First-principles data

| Formula | Case | Functional | Remark | Result |
|---|---|---|---|---|
| a-InZnO (In:Zn = 1:1) | In atom (bonded to 6 O; 2.72 Å from the defect) at interstitial H (charge -1; as a hydroxyl; nearest metals In at 2.6 Å, In at 2.7 Å, In at 3.2 Å, In at 3.2 Å and In at 3.4 Å) | r2SCAN | not checked against measurements; a learned potential made the glass; it may ionize in a larger cell; metals trap two of the electrons, and in HSE06 such forms are almost never as stable as charge +1; without the cell's charged background, about 0.2 eV higher per unit of positive charge; with the core hole its sign may differ | initial-state In 1s binding-energy shift (relative to its element's mean in the defect-free film) -0.24 eV; initial-state In 1s binding-energy shift (relative to the same atom without the defect) -0.17 eV |
| a-InZnO (In:Zn = 5:1) | In atom (bonded to 7 O; 3.62 Å from the defect) at interstitial H (charge +1; as a hydroxyl; nearest metals In at 2.7 Å, Zn at 2.7 Å, In at 2.8 Å, In at 2.9 Å and In at 3.2 Å) | r2SCAN | not checked against measurements; a learned potential made the glass; includes a lasting rearrangement of the glass; without the cell's charged background, about 0.2 eV higher per unit of positive charge; with the core hole its sign may differ | initial-state In 1s binding-energy shift (relative to its element's mean in the defect-free film) -0.16 eV; initial-state In 1s binding-energy shift (relative to the same atom without the defect) 0.02 eV |
| a-InZnO (In:Zn = 2:1) | In atom (neighbours O at 2.11, 2.20, 2.20 and 2.23 Å; H at 1.80 Å; nearest metal In at 3.14 Å; 1.8 Å from the defect) at an O vacancy holding one H (charge +1; as H on metal; the missing O was bonded to 3 In and 1 Zn; nearest metals In at 2.3 Å, In at 2.4 Å, In at 2.4 Å, Zn at 2.7 Å and In at 2.9 Å) | r2SCAN | not checked against measurements; a learned potential made the glass; the structure isn't a minimum in HSE06; includes a lasting rearrangement of the glass; without the cell's charged background, about 0.2 eV higher per unit of positive charge; with the core hole its sign may differ | initial-state In 1s binding-energy shift (relative to its element's mean in the defect-free film) 0.36 eV; initial-state In 1s binding-energy shift (relative to the same atom without the defect) 0.00 eV |
| a-InGaZnO (In:Ga:Zn = 3:2:1) | In atom (bonded to 6 O; 3.73 Å from the defect) at an O vacancy holding one H (charge +1; as H on metal; the missing O was bonded to 1 In, 1 Ga and 1 Zn; nearest metals Ga at 1.8 Å, Zn at 1.9 Å, In at 2.3 Å, Ga at 3.2 Å and Ga at 3.5 Å) | r2SCAN | not checked against measurements; a learned potential made the glass; without the cell's charged background, about 0.2 eV higher per unit of positive charge; with the core hole its sign may differ | initial-state In 1s binding-energy shift (relative to its element's mean in the defect-free film) 0.11 eV; initial-state In 1s binding-energy shift (relative to the same atom without the defect) -0.04 eV |
| a-InGaO (In:Ga = 3:1) | In atom (with a share of the trapped electrons; neighbours O at 2.14, 2.31, 2.31 and 2.45 Å; nearest metal In at 2.91 Å; 4.28 Å from the defect) at interstitial H (charge -1; as a hydroxyl; nearest metals Ga at 2.7 Å, Ga at 2.7 Å, In at 2.8 Å, In at 2.8 Å and Ga at 3.2 Å) | r2SCAN | not checked against measurements; a learned potential made the glass; metals trap two of the electrons, and in HSE06 such forms are almost never as stable as charge +1; includes a lasting rearrangement of the glass; without the cell's charged background, about 0.2 eV higher per unit of positive charge; with the core hole its sign may differ | initial-state In 1s binding-energy shift (relative to its element's mean in the defect-free film) 0.38 eV; initial-state In 1s binding-energy shift (relative to the same atom without the defect) 0.30 eV |
| amorphous In-Ga-Zn oxide (In:Ga:Zn = 2:3:1) | In atom (bonded to 4 O and 1 H; to 5 O without the defect; 1.93 Å from the defect) at an O vacancy holding two H (charge +2; as one H on metal and a hydroxyl; the missing O was bonded to 1 In and 2 Ga; nearest metals Ga at 1.9 Å, In at 1.9 Å, Ga at 3.1 Å, Ga at 3.2 Å and Ga at 3.6 Å) | r2SCAN | not checked against measurements; a learned potential made the glass; includes a lasting rearrangement of the glass; without the cell's charged background, about 0.2 eV higher per unit of positive charge; with the core hole its sign may differ | initial-state In 1s binding-energy shift (relative to its element's mean in the defect-free film) 0.53 eV; initial-state In 1s binding-energy shift (relative to the same atom without the defect) 0.61 eV |
| a-InGaZnO (In:Ga:Zn = 4:1:1) | In atom (bonded to 5 O; 2.61 Å from the defect) at an O vacancy holding one H (charge +1; as H on metal; the missing O was bonded to 2 In and 1 Ga; nearest metals Ga at 1.7 Å, In at 2.4 Å, In at 2.6 Å, In at 3.3 Å and In at 3.6 Å) | r2SCAN | not checked against measurements; a learned potential made the glass; without the cell's charged background, about 0.2 eV higher per unit of positive charge; with the core hole its sign may differ | initial-state In 1s binding-energy shift (relative to its element's mean in the defect-free film) 0.26 eV; initial-state In 1s binding-energy shift (relative to the same atom without the defect) 0.22 eV |
| a-InGaO (In:Ga = 1:2) | In atom (neighbours O at 2.07, 2.13, 2.13, 2.14 and 2.27 Å; nearest metal Ga at 3.04 Å), sample 7, generated by quenching, no defect introduced | r2SCAN | not checked against measurements; a learned potential made the glass | initial-state In 1s binding-energy shift (relative to its element's mean in the defect-free film) -0.09 eV |
| a-InGaZnO (In:Ga:Zn = 2:1:1) | In atom (bonded to 4 O and 1 H; to 6 O without the defect; 1.94 Å from the defect) at an O vacancy with one H 2.2 Å away (charge -1; as H on metal; the missing O was bonded to 1 In and 2 Ga; the metals nearest to the vacant site are Ga at 1.0 Å, Ga at 1.8 Å, In at 2.7 Å, In at 3.0 Å and Zn at 3.4 Å) | r2SCAN | not checked against measurements; a learned potential made the glass; metals trap two of the electrons, and in HSE06 such forms are almost never as stable as charge +1; without the cell's charged background, about 0.2 eV higher per unit of positive charge; with the core hole its sign may differ | initial-state In 1s binding-energy shift (relative to its element's mean in the defect-free film) 0.22 eV; initial-state In 1s binding-energy shift (relative to the same atom without the defect) 0.13 eV |
| amorphous In2O3 | In atom (bonded to 6 O; 3.60 Å from the defect) at interstitial H (charge +1; as a hydroxyl; nearest metals In at 2.4 Å, In at 2.4 Å, In at 2.5 Å, In at 2.7 Å and In at 3.5 Å) | r2SCAN | not checked against measurements; a learned potential made the glass; the structure isn't a minimum in HSE06; without the cell's charged background, about 0.2 eV higher per unit of positive charge; with the core hole its sign may differ | initial-state In 1s binding-energy shift (relative to its element's mean in the defect-free film) 0.12 eV; initial-state In 1s binding-energy shift (relative to the same atom without the defect) 0.07 eV |
| amorphous In-Ga oxide (In:Ga = 2:1) | In atom (bonded to 5 O; 2.50 Å from the defect) at interstitial H (charge -1; as H on metal; nearest metals Ga at 1.5 Å, In at 2.5 Å, Ga at 2.6 Å, Ga at 3.1 Å and In at 3.4 Å) | r2SCAN | not checked against measurements; a learned potential made the glass; usually not the lowest form at this charge; includes a lasting rearrangement of the glass; without the cell's charged background, about 0.2 eV higher per unit of positive charge; with the core hole its sign may differ | initial-state In 1s binding-energy shift (relative to its element's mean in the defect-free film) 0.05 eV; initial-state In 1s binding-energy shift (relative to the same atom without the defect) 0.04 eV |
| a-InGaZnO (In:Ga:Zn = 10:1:1) | In atom (bonded to 5 O; to 6 O without the defect; 2.38 Å from the defect) at an O vacancy with one H 2.5 Å away (charge -1; as H on metal; the missing O was bonded to 3 In and 1 Ga; the metals nearest to the vacant site are Ga at 1.6 Å, In at 2.1 Å, In at 2.2 Å, In at 2.4 Å and In at 3.6 Å) | r2SCAN | not checked against measurements; a learned potential made the glass; the structure isn't a minimum in HSE06; metals trap two of the electrons, and in HSE06 such forms are almost never as stable as charge +1; without the cell's charged background, about 0.2 eV higher per unit of positive charge; with the core hole its sign may differ | initial-state In 1s binding-energy shift (relative to its element's mean in the defect-free film) 0.03 eV; initial-state In 1s binding-energy shift (relative to the same atom without the defect) 0.24 eV |
| amorphous In-Ga-Zn oxide (In:Ga:Zn = 3:1:1) | In atom (bonded to 5 O; 3.35 Å from the defect) at interstitial H (charge -1; as H on metal; nearest metals Zn at 1.6 Å, Ga at 1.8 Å, In at 3.1 Å, In at 3.3 Å and In at 3.3 Å) | r2SCAN | not checked against measurements; a learned potential made the glass; usually not the lowest form at this charge; without the cell's charged background, about 0.2 eV higher per unit of positive charge; with the core hole its sign may differ | initial-state In 1s binding-energy shift (relative to its element's mean in the defect-free film) -0.14 eV; initial-state In 1s binding-energy shift (relative to the same atom without the defect) -0.11 eV |
| amorphous In-Ga-Zn oxide (In:Ga:Zn = 1:2:1) | In atom (with a share of the trapped electrons; neighbours O at 2.12, 2.15, 2.18 and 2.44 Å; nearest metal In at 2.84 Å; 4.49 Å from the defect) at interstitial H (charge -1; as a hydroxyl; nearest metals Ga at 2.3 Å, Ga at 2.3 Å, Zn at 2.8 Å, Zn at 3.0 Å and In at 3.0 Å) | r2SCAN | not checked against measurements; a learned potential made the glass; metals trap two of the electrons, and in HSE06 such forms are almost never as stable as charge +1; includes a lasting rearrangement of the glass; without the cell's charged background, about 0.2 eV higher per unit of positive charge; with the core hole its sign may differ | initial-state In 1s binding-energy shift (relative to its element's mean in the defect-free film) 0.15 eV; initial-state In 1s binding-energy shift (relative to the same atom without the defect) 0.39 eV |
| amorphous InGaZnO4 of low density (5.24 g/cm³) | In atom (neighbours O at 2.09, 2.10, 2.11, 2.24 and 2.42 Å; nearest metal Ga at 3.05 Å; 3.4 Å from the defect) at interstitial H (charge +1; as a hydroxyl; nearest metals Zn at 2.4 Å, Zn at 2.4 Å, Zn at 2.7 Å, In at 2.8 Å and Ga at 2.9 Å) | r2SCAN | not checked against measurements; a learned potential made the glass; includes a lasting rearrangement of the glass; without the cell's charged background, about 0.2 eV higher per unit of positive charge; with the core hole its sign may differ | initial-state In 1s binding-energy shift (relative to its element's mean in the defect-free film) 0.39 eV; initial-state In 1s binding-energy shift (relative to the same atom without the defect) 0.53 eV |
| amorphous In-Zn oxide (In:Zn = 1:2) | In atom (neighbours O at 2.07, 2.16, 2.18, 2.21, 2.44 and 2.47 Å; nearest metal Zn at 3.05 Å), defect-free, quenched sample 3 | r2SCAN | not checked against measurements; a learned potential made the glass | initial-state In 1s binding-energy shift (relative to its element's mean in the defect-free film) 0.14 eV |